Simulation summary

We ran PBEsol on the Ga3AlAs2Sb2(010) surface (Cm) (10.5 Å thick film) and found that its calculated band-gap energy is 0.5 eV.
We ran mBJ on GaAlBAs3 (Imm2) and found that its calculated band-gap energy is 1.3 eV.